Simulation summary

## ordered Ba2AuS2Br0.5Cl0.5 (P2/m)
PBEsol results
remark: doubtful: the cell and its end members may not have kept one structure
mixing energy relative to Ba2AuS2Br and Ba2AuS2Cl in the R-3m structure: 1.432 meV/atom